Calculated properties

Formula; Space group; System; Method; Result
PtNiGe; #59; (100) surface plane, 4.2 Å film; PBEsol; "mean nearest-neighbour distance 2.358 Å; extent of the slab's atomic coordinates along the surface normal 3.337 Å; shortest interatomic distance d_min 2.295 Å"
In6Te2SSe3; -; sheet; PBE; "mean nearest-neighbour distance 2.678 Å; thickness between the outermost atoms 5.578 Å; lattice parameter a 7.192 Å; average nearest-neighbor distance around Te (CN = 3) 2.859 Å; average nearest-neighbor distance around S (CN = 3) 2.554 Å"
CuTaS3; #62; (001) surface plane, 11.7 Å film; PBEsol; "mean nearest-neighbour distance 2.264 Å; extent of the slab's atomic coordinates along the surface normal 9.637 Å; shortest interatomic distance d_min 2.244 Å"
InGaN2; P3m1; (11-20) surface, 10.0 Å film; LDA; "mean nearest-neighbour distance 1.941 Å; extent of the slab's atomic coordinates along the surface normal 8.655 Å; shortest interatomic distance d_min 1.831 Å"
SnGeSTe; #160; (11-20) surface plane, 8.3 Å film; PBEsol; "mean nearest-neighbour distance 2.576 Å; extent of the slab's atomic coordinates along the surface normal 6.354 Å; shortest interatomic distance d_min 2.443 Å"
WGeSi; #129; (100) surface plane, 11.4 Å film; PBEsol; "mean nearest-neighbour distance 2.583 Å; extent of the slab's atomic coordinates along the surface normal 10.12 Å; shortest interatomic distance d_min 2.503 Å"
marcasite FeTe2; Pnnm; (001) surface, 9.6 Å film; PBEsol; "mean nearest-neighbour distance 2.447 Å; extent of the slab's atomic coordinates along the surface normal 7.682 Å; shortest interatomic distance d_min 2.410 Å"
ZrP2; #62; (010) surface plane, 5.2 Å film; PBEsol; "mean nearest-neighbour distance 2.341 Å; extent of the slab's atomic coordinates along the surface normal 3.885 Å; shortest interatomic distance d_min 2.196 Å"
LiAgF4; P21/c; (001) surface, 4.0 Å film; PBEsol; "mean nearest-neighbour distance 1.870 Å; extent of the slab's atomic coordinates along the surface normal 2.706 Å; shortest interatomic distance d_min 1.853 Å"
ordered Ge0.5Si0.5O2; #4; (001) surface plane, 14.1 Å film; PBEsol; "mean nearest-neighbour distance 1.646 Å; extent of the slab's atomic coordinates along the surface normal 13.68 Å; shortest interatomic distance d_min 1.619 Å"
HfNi4As2; P42/mnm; (001) surface, 9.4 Å film; PBE; "mean nearest-neighbour distance 2.398 Å; extent of the slab's atomic coordinates along the surface normal 7.941 Å; shortest interatomic distance d_min 2.301 Å"
BiTeCl; P63mc; sheet, 1 layer; PBE+D3(BJ); "mean nearest-neighbour distance 2.971 Å; thickness between the outermost atoms 3.420 Å; lattice parameter a 4.239 Å"
MoReS2Te2; Imm2; (110) surface, 15.3 Å film; PBE; "mean nearest-neighbour distance 2.485 Å; extent of the slab's atomic coordinates along the surface normal 14.56 Å; shortest interatomic distance d_min 2.289 Å"
V3B2; #127; (100) surface plane, 5.7 Å film; r²SCAN; "mean nearest-neighbour distance 2.022 Å; extent of the slab's atomic coordinates along the surface normal 4.579 Å; shortest interatomic distance d_min 1.732 Å"
CdSb; #61; (001) surface plane, 13.1 Å film; PBE; "mean nearest-neighbour distance 2.828 Å; extent of the slab's atomic coordinates along the surface normal 10.89 Å; shortest interatomic distance d_min 2.793 Å"
chalcopyrite CuAlSe2; I-42d; (110) surface, 10.0 Å film; PBE; "mean nearest-neighbour distance 2.384 Å; extent of the slab's atomic coordinates along the surface normal 8.825 Å; shortest interatomic distance d_min 2.323 Å"
TaIrSi; #62; (010) surface plane, 3.8 Å film; PBEsol; "mean nearest-neighbour distance 2.506 Å; extent of the slab's atomic coordinates along the surface normal 2.674 Å; shortest interatomic distance d_min 2.496 Å"
Y2Sc3N5; Immm; (010) surface, 4.7 Å film; PBEsol; "mean nearest-neighbour distance 2.161 Å; extent of the slab's atomic coordinates along the surface normal 2.450 Å; shortest interatomic distance d_min 2.081 Å"
cubic NbC; -; (001) surface plane, 6.7 Å film; PBE; "mean nearest-neighbour distance 2.167 Å; extent of the slab's atomic coordinates along the surface normal 4.613 Å; shortest interatomic distance d_min 2.088 Å"
Ta2VC3; #71; (001) surface plane, 4.7 Å film; PBE; "mean nearest-neighbour distance 2.137 Å; extent of the slab's atomic coordinates along the surface normal 3.061 Å; shortest interatomic distance d_min 2.095 Å"
Cu; -; (0001) film, about 8 Å thick, with Rh for the outermost Cu; PBEsol; "mean nearest-neighbour distance 2.523 Å; thickness between the outermost atoms 6.382 Å; shortest interatomic distance between a substituted site and the remainder of the film 2.605 Å"
NiAsSe; #198; (001) surface plane, 8.8 Å film; PBE; "mean nearest-neighbour distance 2.378 Å; extent of the slab's atomic coordinates along the surface normal 7.273 Å; shortest interatomic distance d_min 2.334 Å"
ordered Mg0.5Zn0.5O; -; (001) film, about 11 Å thick, with Mn for the outermost Zn; PBEsol; "mean nearest-neighbour distance 2.104 Å; thickness between the outermost atoms 8.690 Å; shortest interatomic distance between a substituted site and the remainder of the film 2.118 Å"
C54 TiGe2; -; (100) surface plane, 3.8 Å film; PBE; "mean nearest-neighbour distance 2.541 Å; extent of the slab's atomic coordinates along the surface normal 2.444 Å; shortest interatomic distance d_min 2.454 Å"
NbWGeSi3; #38; (010) surface plane, 6.9 Å film; PBEsol; "mean nearest-neighbour distance 2.575 Å; extent of the slab's atomic coordinates along the surface normal 5.146 Å; shortest interatomic distance d_min 2.466 Å"
delta-WN; #187; (11-20) surface plane, 7.1 Å film; PBEsol; "mean nearest-neighbour distance 2.124 Å; extent of the slab's atomic coordinates along the surface normal 5.551 Å; shortest interatomic distance d_min 2.085 Å"
MgScAlO4; #160; (11-20) surface plane, 8.2 Å film; PBE; "mean nearest-neighbour distance 1.911 Å; extent of the slab's atomic coordinates along the surface normal 6.872 Å; shortest interatomic distance d_min 1.777 Å"
BiTaS4; #8; sheet, 4 layers; PBE+D3(BJ); "mean nearest-neighbour distance 2.490 Å; thickness between the outermost atoms 20.76 Å; avg. interlayer spacing 5.840 Å"
Ru2Pt; #71; (001) surface plane, 4.1 Å film; PBE; "mean nearest-neighbour distance 2.553 Å; extent of the slab's atomic coordinates along the surface normal 2.499 Å; shortest interatomic distance d_min 2.499 Å"
FeSb2; -; (010) film, about 10 Å thick, with Sn for the outermost Sb; PBE; "mean nearest-neighbour distance 2.552 Å; thickness between the outermost atoms 8.243 Å; shortest interatomic distance between a substituted site and the remainder of the film 2.574 Å"
B2 NiAl; Pm-3m; (110) surface, 12.3 Å film; PBE; "mean nearest-neighbour distance 2.476 Å; extent of the slab's atomic coordinates along the surface normal 10.41 Å; shortest interatomic distance d_min 2.421 Å"
Cu2ReBr6; #148; sheet, 2 layers; rev-vdW-DF2; "mean nearest-neighbour distance 2.391 Å; thickness between the outermost atoms 9.131 Å; avg. interlayer spacing 6.105 Å"